Calculated properties

Cu5Ir2Ni (space group Pmmm) by PET-OMat-S (machine-learned potential) → lowest optical-branch frequency at the BZ center (negative for an imaginary mode) 83.21 cm^-1
Ca4N2BrI (space group R-3m) by PET-MAD-S 1.6 (machine-learned potential) → lowest optical-branch frequency at the BZ center (negative for an imaginary mode) 57.47 cm^-1
CuCs2H4 (space group I4/mmm) by SevenNet-0 (machine-learned potential) (remark: doubtful: it relaxed to a cell whose proportions differ from the given one's by over 8%) → lowest optical-branch frequency at the BZ center (negative for an imaginary mode) -64.32 cm^-1
PtRuSr8O12 (space group R-3) by MACE-MPA-0 (machine-learned potential) → lowest optical-branch frequency at the BZ center (negative for an imaginary mode) 74.23 cm^-1
AlCu3Ti2 (space group Cmmm) by GGA-PBEsol → lowest optical-branch frequency at the BZ center (negative for an imaginary mode) 69.92 cm^-1
Hf4NbCN4 (space group R3m) by MACE-MPA-0 (machine-learned potential) → lowest optical-branch frequency at the BZ center (negative for an imaginary mode) 70.97 cm^-1
VFe6Ni7 (space group P4/mmm) by PET-OMat-S (machine-learned potential) → lowest optical-branch frequency at the BZ center (negative for an imaginary mode) 49.43 cm^-1
CaCd2P2 (space group P-3m1), +2% biaxial strain in the (0001) plane, other dimensions held by GGA-PBEsol → lowest optical-branch frequency at the BZ center (negative for an imaginary mode) 71.61 cm^-1
Y2TiIrSi2 (space group P-4m2) by PET-OMat-S (machine-learned potential) → lowest optical-branch frequency at the BZ center (negative for an imaginary mode) 87.81 cm^-1
Pd2RhFe (space group P4/mmm) by PET-OMat-S (machine-learned potential) → lowest optical-branch frequency at the BZ center (negative for an imaginary mode) 133.8 cm^-1
TaCsN2O8 (space group C2/m) by SevenNet-l3i5+D3(BJ) (machine-learned potential) → lowest optical-branch frequency at the BZ center (negative for an imaginary mode) 38.54 cm^-1
Cu3Co2Ta3 (space group P-62m) by MACE-MPA-0 (machine-learned potential) → lowest optical-branch frequency at the BZ center (negative for an imaginary mode) 85.53 cm^-1